1. SrCa5Mg4 [P4/mmm], Zr substituting for Ca (site 2 of 3), 1 in 20: r²SCAN density of states within about 0.4 eV of the Fermi level 0.899 states/eV per atom
2. Pd1 Ru1 V6 [Pm-3, #200], neutral palladium antisite on the ruthenium site, 32-atom supercell: PBEsol density of states within about 0.4 eV of the Fermi level 1.035 states/eV per atom